compound; case; functional; remark; core-level C 1s binding-energy shift (relative to C bonded to H, O and C in gaseous benzaldehyde) [eV]; initial-state part of the C 1s shift (relative to C bonded to H, O and C in gaseous benzaldehyde) [eV]; final-state (screening) part of the C 1s shift (relative to C bonded to H, O and C in gaseous benzaldehyde) [eV]
hydroxylated monoclinic ZrO2(-111), with 4.5 bridging OH per nm²; C atom (bonded to H, O and C, and to O of the surface) of intact adsorbed benzaldehyde, coverage 0.75 per nm²; r2SCAN ΔSCF on r2SCAN+rVV10 geometries; "not checked against measurements; a bond of the surface opens"; -0.46; 0.82; -1.28